triclinic C11H11NO6 in P-1 was studied in r²SCAN+rVV10 shifted to the HSE06 gap, where its long-wavelength refractive index equals 1.74, its clamped-ion dielectric permittivity ε(∞) equals 3.02, its 589 nm refractive index equals 1.78, its double refraction at long wavelengths equals 0.466, its Δn at 589 nm equals 0.528 and its reciprocal dispersive power equals 22.

Within r²SCAN shifted to the HSE06 gap, monoclinic LiGa2SbO6 in C2/c is found to have a long-wavelength refractive index of 1.84, a clamped-ion dielectric permittivity ε(∞) of 3.39, a 589 nm refractive index of 1.87, a double refraction at long wavelengths of 0.026, a Δn at 589 nm of 0.025 and a reciprocal dispersive power of 37.

orthorhombic Sr4TaVO8 in Cmmm was studied in r²SCAN+U shifted to the HSE06 gap, where its long-wavelength refractive index equals 1.99, its clamped-ion dielectric permittivity ε(∞) equals 3.94, its 589 nm refractive index equals 2.04, its double refraction at long wavelengths equals 0.009, its Δn at 589 nm equals 0.022 and its reciprocal dispersive power equals 25.

trigonal MgPaUO6 in P-31c was studied in r²SCAN shifted to the HSE06 gap, where its long-wavelength refractive index equals 2.01, its clamped-ion dielectric permittivity ε(∞) equals 4.06, its 589 nm refractive index equals 2.05, its double refraction at long wavelengths equals 0.037, its Δn at 589 nm equals 0.039 and its reciprocal dispersive power equals 38.

Within r²SCAN+rVV10 shifted to the HSE06 gap, triclinic HoPSeS3 in P-1 is found to have a long-wavelength refractive index of 2.36, a clamped-ion dielectric permittivity ε(∞) of 5.57, a 589 nm refractive index of 2.49, a double refraction at long wavelengths of 0.190, a Δn at 589 nm of 0.216 and a direct absorption onset at α = 1 μm⁻¹ of 2.60 eV.

Within r²SCAN shifted to the HSE06 gap, cubic NaSrAlH6 in F-43m is found to have a long-wavelength refractive index of 1.87, a clamped-ion dielectric permittivity ε(∞) of 3.49, a 589 nm refractive index of 1.92, a reciprocal dispersive power of 24, a direct absorption onset at α = 1 μm⁻¹ of 4.80 eV and a theoretical E_onset − Eg of 1.17 eV.

orthorhombic thallium manganese chloride (TlMnCl3) in Pnma was studied in r²SCAN+U shifted to the HSE06 gap, where its long-wavelength refractive index equals 1.95, its clamped-ion dielectric permittivity ε(∞) equals 3.81, its 589 nm refractive index equals 2.00, its double refraction at long wavelengths equals 0.006, its Δn at 589 nm equals 0.007 and its reciprocal dispersive power equals 29. In the lab, TlMnCl3 (G0, cubic perovskite, Pm-3m) shows a refractive index of 1.9459 (at 577 nm, 337 K).

Within r²SCAN+rVV10 shifted to the HSE06 gap, trigonal RbLiTeI6 in P312 is found to have a long-wavelength refractive index of 2.41, a clamped-ion dielectric permittivity ε(∞) of 5.78, a 589 nm refractive index of 2.86, a double refraction at long wavelengths of 0.089, a Δn at 589 nm of 0.219 and a direct absorption onset at α = 1 μm⁻¹ of 2.54 eV.

triclinic C14H16N6NiO4S2 in P-1 was studied in r²SCAN+rVV10 shifted to the HSE06 gap, where its long-wavelength refractive index equals 1.78, its clamped-ion dielectric permittivity ε(∞) equals 3.17, its 589 nm refractive index equals 1.82, its double refraction at long wavelengths equals 0.210, its Δn at 589 nm equals 0.230 and its reciprocal dispersive power equals 27.

Cr2VI6 in C2/m was studied in r²SCAN+U+rVV10 shifted to the HSE06 gap, where its long-wavelength refractive index equals 2.21, its clamped-ion dielectric permittivity ε(∞) equals 4.90, its 589 nm refractive index equals 2.23, its double refraction at long wavelengths equals 0.145, its Δn at 589 nm equals 0.532 and its direct absorption onset at α = 1 μm⁻¹ equals 1.83 eV.

Within r²SCAN+U shifted to the HSE06 gap, trigonal LaCoTeO6 in P312 is found to have a long-wavelength refractive index of 1.99, a clamped-ion dielectric permittivity ε(∞) of 3.96, a 589 nm refractive index of 2.03, a double refraction at long wavelengths of 0.055, a Δn at 589 nm of 0.064 and a reciprocal dispersive power of 32.

Within r²SCAN+rVV10 shifted to the HSE06 gap, C10H8N2O4Zn in P-1 is found to have a long-wavelength refractive index of 1.83, a clamped-ion dielectric permittivity ε(∞) of 3.34, a 589 nm refractive index of 1.89, a double refraction at long wavelengths of 0.294, a Δn at 589 nm of 0.322 and a reciprocal dispersive power of 17.

Within r²SCAN+rVV10 shifted to the HSE06 gap, monoclinic C13H11F6N4P in P21/m is found to have a long-wavelength refractive index of 1.73, a clamped-ion dielectric permittivity ε(∞) of 2.98, a 589 nm refractive index of 1.77, a double refraction at long wavelengths of 0.415, a Δn at 589 nm of 0.478 and a reciprocal dispersive power of 21.

orthorhombic CaPdO3 in Imma was studied in r²SCAN shifted to the HSE06 gap, where its long-wavelength refractive index equals 3.25, its clamped-ion dielectric permittivity ε(∞) equals 10.5, its 589 nm refractive index equals 4.55, its double refraction at long wavelengths equals 0.160, its Δn at 589 nm equals 0.623 and its direct absorption onset at α = 1 μm⁻¹ equals 1.82 eV.

Within r²SCAN+U shifted to the HSE06 gap, tetragonal Sr3Mn2O7 in I4/mmm is found to have a long-wavelength refractive index of 2.35, a clamped-ion dielectric permittivity ε(∞) of 5.54, a 589 nm refractive index of 2.58, a double refraction at long wavelengths of 0.011, a Δn at 589 nm of 0.109 and a direct absorption onset at α = 1 μm⁻¹ of 2.43 eV.

Within r²SCAN+rVV10 shifted to the HSE06 gap, orthorhombic CsP5 in Pmc21 is found to have a long-wavelength refractive index of 2.67, a clamped-ion dielectric permittivity ε(∞) of 7.12, a 589 nm refractive index of 3.11, a double refraction at long wavelengths of 0.284, a Δn at 589 nm of 0.763 and a direct absorption onset at α = 1 μm⁻¹ of 2.13 eV.